{"compound": "Mo₂Ta₃W₃", "space_group": "Immm", "method": "r2SCAN", "bulk resistivity times mean free path along the axis where the product is largest [×10⁻¹⁶ Ω m²]": 15.1}
{"compound": "BiLa₆Se₅", "space_group": "C2/m", "method": "r2SCAN+rVV10", "bulk resistivity times mean free path along the axis where the product is largest [×10⁻¹⁶ Ω m²]": 24.9}
{"compound": "GeNiTa", "space_group": "P4/nmm", "method": "r2SCAN", "bulk resistivity times mean free path along the axis where the product is largest [×10⁻¹⁶ Ω m²]": 22.8}
{"compound": "ordered Hf₀.₅Zr₂Ti₀.₅Si₂", "space_group": "P4/m", "method": "r2SCAN", "bulk resistivity times mean free path along the axis where the product is largest [×10⁻¹⁶ Ω m²]": 26.6}
{"compound": "AuInNb₂", "space_group": "I4/mmm", "method": "r2SCAN", "bulk resistivity times mean free path along the axis where the product is largest [×10⁻¹⁶ Ω m²]": 18.8}
{"compound": "Se₂TeZr₂", "space_group": "Immm", "method": "r2SCAN+rVV10", "bulk resistivity times mean free path along the axis where the product is largest [×10⁻¹⁶ Ω m²]": 48.8}
{"compound": "GeMnRh", "space_group": "P6̄2m", "method": "r2SCAN", "bulk resistivity times mean free path along the axis where the product is largest [×10⁻¹⁶ Ω m²]": 40.3, "spin polarisation of the current [%]": -14}
{"compound": "Ca₇Li₂N₂Tl", "space_group": "Cmmm", "method": "r2SCAN", "bulk resistivity times mean free path along the axis where the product is largest [×10⁻¹⁶ Ω m²]": 155}
{"compound": "Hf₃Pt₁₂Sn", "space_group": "P4/mmm", "method": "r2SCAN", "bulk resistivity times mean free path along the axis where the product is largest [×10⁻¹⁶ Ω m²]": 254}
{"compound": "AuC₂SiTi₄", "space_group": "P6̄m2", "method": "r2SCAN", "bulk resistivity times mean free path along the axis where the product is largest [×10⁻¹⁶ Ω m²]": 24.4}
{"compound": "Au₈Mg₂Y", "space_group": "C2/m", "method": "r2SCAN", "bulk resistivity times mean free path along the axis where the product is largest [×10⁻¹⁶ Ω m²]": 17.7}
{"compound": "Au₂Ge₄La₃Rh₂", "space_group": "Immm", "method": "r2SCAN", "bulk resistivity times mean free path along the axis where the product is largest [×10⁻¹⁶ Ω m²]": 22.6}